{"compound": "molecular N₂ at an interstitial site in a-In-Ga-O (In:Ga atomic ratio 3:1)", "method": "HSE06", "remark": "a learned potential made the glass; not checked against measurements; a lower hop is often missed; one hop doesn't show how mobile it is", "std. dev. among sites neighboring voids of the lowest single-hop E_a for N₂ migration (charge 0) [eV]": 1.01}